Calculated properties

Ta2FeOsAl2 (space group P4/mmm), (103) surface by DFT-r2SCAN => surface formation energy 1.96 J/m2
triclinic In1 Mg7 Mo1 Sb16 Sn7 (space group P1), (10-1) slab by r2SCAN+rVV10 (remark: perhaps lowered by a distortion) => surface formation energy 0.62 J/m2
CdS2 (space group Pbca), (100) surface by r2SCAN+rVV10 => surface formation energy 0.50 J/m2
tetragonal Cl4 Ga1 Nd1 (space group I41/amd), (112) slab by r2SCAN+rVV10 => surface formation energy 0.20 J/m2
tetragonal Ni2 Si2 Sm1 (space group I4/mmm), (112) slab, without spin polarization by DFT-r2SCAN => surface formation energy 1.74 J/m2
hexagonal B4 Os3 (space group P63/mmc), (20-21) slab by DFT-r2SCAN => surface formation energy 2.97 J/m2
monoclinic Br4 Rb2 Zn1 (space group P21/m), (010) slab by DFT-r2SCAN => surface formation energy 0.11 J/m2
orthorhombic Au1 Mg2 Y1 (space group Cmcm), (131) slab by DFT-r2SCAN => surface formation energy 1.11 J/m2
cubic Re1 S1 Se1 (space group F-43m), (211) slab by r2SCAN+rVV10 (remark: may be polar) => surface formation energy 1.26 J/m2
triclinic Bi1 Ge6 Sc3 Te12 (space group P-1), (100) slab by DFT-r2SCAN => surface formation energy 0.24 J/m2
monoclinic As3 Li1 O8 (space group P21/c), (101) slab by DFT-r2SCAN => surface formation energy 0.76 J/m2
rhombohedral Bi4 Cu1 Dy2 Mg2 Ni1 (space group R3m), (10-17) slab, without spin polarization by r2SCAN+rVV10 => surface formation energy 0.99 J/m2